## As2FeAlO6 (R3m, #160)
DFT-PBEsol results
remark: doubtful
hole effective mass mh* harmonically averaged over directions: 2.971 m_0

## TiSiC2 (P3m1, #156)
WC results
hole effective mass mh* harmonically averaged over directions: 0.692 m_0